Calculated properties

Within PBE+D3(BJ), a sheet of PtSe2 (two layers, turned 180°, Se over Se) is found to have a lattice parameter a of 3.704 Å, a nearest-neighbor distance averaged over all atoms of 2.516 Å, a vertical distance between the top and bottom atoms of 8.896 Å and a distance between the centres of the two layers of 6.240 Å. Within HSE06@PBE, a sheet of InGaSeTe is found to have a calculated VBM–CBM gap of 1.03 eV. Within PBEsol, Co3 Ni1 (No. 44) is found to have a formation energy per atom of 0.00 eV per atom. C1 Hf1 Mo1 N1 (No. 156) (1/1 superlattice) was studied in optB88-vdW (remark: doubtful: it includes the strain energy of another functional's geometry), where its formation energy per atom equals -0.72 eV per atom.